First-principles data

crystal & space group & system & method & remark & result & experimental value \\
\hline
AlGe$_3$C$_3$N & Pm & - & DFT-LDA & - & longitudinal speed of sound in a polycrystal 8.562 km/s; transverse speed of sound in a polycrystal 5.310 km/s; elastic Debye temperature 778.4 K & - \\
ordered Ba$_{0.5}$Sr$_{0.5}$Sc$_2$S$_2$Se$_2$ & C222 & at 4 GPa & HSE & - & calculated band gap 2.9 eV & - \\
RuNiCuAl3 & P4mm & - & MACE-MPA-0 (machine-learned potential) & - & elastic constant C44 93.43 GPa; Poisson's ratio (Hill average) 0.282; longitudinal speed of sound in a polycrystal 6.409 km/s; transverse speed of sound in a polycrystal 3.531 km/s; elastic Debye temperature 498.9 K & - \\
MgI$_2$ (magnesium iodide) & R-3m & - & TM & - & calculated smallest direct gap 3.842 eV & - \\
tin silicide (Sn$_3$Si$_{11}$) & R3m & - & AM05 & doubtful: the gap is so narrow that the bands may be crossed or inverted & calculated band gap 0.1 eV & - \\
MgSe & P42/mnm & - & HSE & - & volume 27 Å³ per atom & - \\
cesium gold copper arsenide (Cs$_4$AuCuAs$_2$) & C2/m & - & r²SCAN & without LO-TO splitting & highest zone-center phonon frequency 263 cm⁻¹ & - \\
MnCoPtAl intermetallic & F-43m & - & MS0 & - & formation energy -0.8 eV per atom & - \\
h-BN-type magnesium oxide & - & -1.5% biaxial strain in the (11-20) plane & TPSSh & - & calculated smallest direct gap 4.426 eV; energy relative to the unstrained cell 3.143 meV/atom; mean in-plane stress, positive in tension -2.844 GPa & unstrained MgO (NaCl type, Fm-3m): band gap = 8.0 eV \\
L12 MnNi$_3$ & - & +2% uniaxial strain along [110], other dimensions held & GGA-PBEsol & - & lowest optical phonon at the zone centre (negative if imaginary) 211.1 cm⁻¹ & - \\
cesium aluminum silicide (CsAlSi) & P6$_3$/mmc & - & r2SCAN+D3(BJ) & - & formation energy -0.1 eV per atom & - \\
scandium zirconium zinc nitride (Sc$_2$ZrZnN) & P4/mmm & - & HSE & - & density of states within about 0.2 eV of the Fermi level 0.299 states/eV per atom & - \\
Sc$_5$Co$_4$Ni intermetallic & P4/mmm & - & SevenNet-l3i5 (machine-learned potential) & - & shear modulus (Hill average) 30.21 GPa; Young's modulus (Hill average) 83.47 GPa; elastic constant C11 171.7 GPa; elastic constant C12 86.43 GPa; elastic constant C13 92.37 GPa; elastic constant C33 171.8 GPa & - \\
VAu intermetallic & Pmma & - & mBEEF & - & volume 15 Å³ per atom & - \\
Rb$_2$ScO$_6$Cl & Fm-3m & - & optB88-vdW & - & density of states within about 0.2 eV of the Fermi level 0.843 states/eV per atom & - \\
ordered AgAlSeTe$_{0.5}$S$_{0.5}$ & P1 & at 4 GPa & r²SCAN & - & volume 23 Å³ per atom & - \\